Calculated properties

With DFT (r2SCAN), we obtain for an In atom (bonded to 6 O; 3.54 Å from the defect) at interstitial H (charge -1; as H on metal; nearest metals In at 1.9 Å, In at 2.0 Å, Ga at 3.2 Å, Ga at 3.3 Å and In at 3.3 Å) in a-InGaZnO (In:Ga:Zn = 2:1:1) (remark: not checked against measurements; a learned potential made the glass; usually not the lowest form at this charge; without the cell's charged background, about 0.2 eV higher per unit of positive charge; with the core hole its sign may differ) an initial-state In 1s binding-energy shift (relative to its element's mean in the defect-free film) of -0.64 eV and an initial-state In 1s binding-energy shift (relative to the same atom without the defect) of -0.04 eV. With DFT (r2SCAN), we obtain for an In atom (bonded to 4 O; 3.46 Å from the defect) at an O vacancy (charge +2; the missing O was bonded to 2 In and 1 Ga; nearest metals In at 2.1 Å, Ga at 2.4 Å, In at 2.8 Å, In at 3.1 Å and In at 3.5 Å) in amorphous ternary oxide containing indium and gallium in a mole ratio of 3 to 1 (remark: not checked against measurements; a learned potential made the glass; includes a lasting rearrangement of the glass; without the cell's charged background, about 0.2 eV higher per unit of positive charge; with the core hole its sign may differ) an initial-state In 1s binding-energy shift (relative to its element's mean in the defect-free film) of 0.02 eV and an initial-state In 1s binding-energy shift (relative to the same atom without the defect) of -0.23 eV. Calculations on an In atom (bonded to 5 O and 1 H; to 6 O without the defect; 2.14 Å from the defect) at an O vacancy holding two H (charge 0; as two H on metals; the missing O was bonded to 2 In and 2 Zn; nearest metals In at 1.9 Å, In at 2.2 Å, Zn at 2.3 Å, Zn at 2.3 Å and Ga at 3.4 Å) in amorphous InGaZnO4 of low density (5.24 g/cm³) with DFT (r2SCAN) (remark: not checked against measurements; a learned potential made the glass; with the core hole its sign may differ) yield an initial-state In 1s binding-energy shift (relative to its element's mean in the defect-free film) of -0.12 eV and an initial-state In 1s binding-energy shift (relative to the same atom without the defect) of 0.46 eV. With DFT (r2SCAN), we obtain for an In atom (neighbours O at 2.06, 2.17, 2.22, 2.24 and 2.40 Å; H at 1.80 Å; nearest metal Ga at 3.20 Å; 1.8 Å from the defect) at an O vacancy holding one H (charge +1; as H on metal; the missing O was bonded to 2 In and 2 Ga; nearest metals In at 2.0 Å, Ga at 2.3 Å, In at 2.3 Å, Ga at 2.4 Å and In at 2.9 Å) in a-InGaZnO (In:Ga:Zn = 3:2:1) (remark: not checked against measurements; a learned potential made the glass; without the cell's charged background, about 0.2 eV higher per unit of positive charge; with the core hole its sign may differ) an initial-state In 1s binding-energy shift (relative to its element's mean in the defect-free film) of 0.13 eV and an initial-state In 1s binding-energy shift (relative to the same atom without the defect) of 0.26 eV. With DFT (r2SCAN), we obtain for an In atom (bonded to 5 O and 1 H; to 6 O without the defect; 1.90 Å from the defect) at an O vacancy holding one H (charge -1; as H on metal; the missing O was bonded to 3 In and 1 Zn; nearest metals Zn at 1.8 Å, In at 1.8 Å, In at 2.2 Å, Zn at 2.9 Å and In at 3.2 Å) in amorphous ternary oxide containing indium and zinc in a mole ratio of 2 to 1 (remark: not checked against measurements; a learned potential made the glass; it may ionize in a larger cell; metals trap two of the electrons, and in HSE06 such forms are almost never as stable as charge +1; without the cell's charged background, about 0.2 eV higher per unit of positive charge; with the core hole its sign may differ) an initial-state In 1s binding-energy shift (relative to its element's mean in the defect-free film) of 0.35 eV and an initial-state In 1s binding-energy shift (relative to the same atom without the defect) of 0.29 eV.